Compound, Case, Method, Remark, Ga 2p core-level binding energy shift relative to the Ga average in the defect-free film [eV]
amorphous In-Ga oxide (In:Ga = 1:5), "Ga atom (neighbours O at 1.84, 1.84 and 1.86 Å; H at 1.67 and 1.93 Å; nearest metal In at 2.91 Å; 1.61 Å from the defect) at an O vacancy holding two H (charge 0; as two H on metals; the missing O was bonded to 1 In and 2 Ga; nearest metals Ga at 1.6 Å, Ga at 2.1 Å, In at 2.4 Å, Ga at 3.2 Å and Ga at 3.6 Å)", LAK ΔSCF on r²SCAN geometries, not checked against measurements; a learned potential made the glass, -0.46
amorphous phase of In-Ga-Zn-O with 2:3:1 cation stoichiometry, "Ga atom (neighbours O at 1.83, 1.85 and 1.96 Å; H at 1.59 Å; nearest metal Ga at 2.86 Å; 1.59 Å from the defect) at an O vacancy holding two H (charge +2; as one H on metal and a hydroxyl; the missing O was bonded to 1 In and 2 Ga; nearest metals Ga at 1.8 Å, In at 2.2 Å, Ga at 2.5 Å, Ga at 3.4 Å and Ga at 3.8 Å)", r²SCAN ΔSCF, "not checked against measurements; a learned potential made the glass; without the cell's charged background, about 0.2 eV higher per unit of positive charge", 0.51
amorphous InGaO_x (In/Ga = 1/2), "Ga atom (neighbours O at 1.83, 1.84 and 1.87 Å; H at 1.62 Å; nearest metal Ga at 3.00 Å; 1.44 Å from the defect) at an O vacancy holding one H (charge -1; as H on metal; the missing O was bonded to 1 In and 3 Ga; nearest metals Ga at 1.4 Å, Ga at 2.0 Å, Ga at 2.3 Å, In at 3.1 Å and Ga at 3.3 Å)", LAK ΔSCF on r²SCAN geometries, "not checked against measurements; a learned potential made the glass; metals trap two of the electrons, and in HSE06 such forms are almost never as stable as charge +1; without the cell's charged background, about 0.2 eV higher per unit of positive charge", 0.08